Simulation summary

DFT (r2SCAN) run on potassium copper hydride (KCu2H3) in Cmcm finished: energy offset between the first and second valence bands = 0.00 eV
DFT (r2SCAN) run on tantalum oxide (Ta2O5) in P2/m finished: energy offset between the first and second valence bands = 0.03 eV